ωB97X-D3(BJ) run on gaseous CHF2, name: difluoromethyl radical finished: zero-point vibrational energy = 0.523 eV
ωB97X-D3(BJ) run on gaseous PCl2(OSiMe3)⁻, doublet, anion of: dichloro(trimethylsiloxy)phosphine finished: zero-point vibrational energy = 3.219 eV
ωB97X-D3(BJ) run on gaseous Ru(O2CH)⁻, quintet, anion of: (formato)ruthenium finished: zero-point vibrational energy = 0.612 eV, lowest harmonic vibrational frequency = 135 cm^-1, ω_max (harmonic) = 2890 cm^-1
ωB97X-D3(BJ) run on gaseous Si(NMe2)3⁻, singlet, anion of: tris(dimethylamido)silicon finished: zero-point vibrational energy = 6.694 eV
ωB97X-D3(BJ) run on gaseous Ta(NtBu)(NEt2)2, name: (tert-butylimido)bis(diethylamido)tantalum finished: zero-point vibrational energy = 11.060 eV
ωB97X-D3(BJ) run on gaseous AlH(OH)⁺, singlet, cation of: hydrido(hydroxo)aluminium finished: zero-point vibrational energy = 0.527 eV, lowest harmonic vibrational frequency = 234 cm^-1, ω_max (harmonic) = 3986 cm^-1
ωB97X-D3(BJ) run on gaseous GaI⁻, doublet, anion of: gallium monoiodide finished: zero-point vibrational energy = 0.010 eV, harmonic frequency = 163 cm^-1
ωB97X-D3(BJ) run on gaseous Rh(hfac)(CO)⁺, doublet, cation of: carbonyl(hexafluoroacetylacetonato)rhodium finished: zero-point vibrational energy = 2.099 eV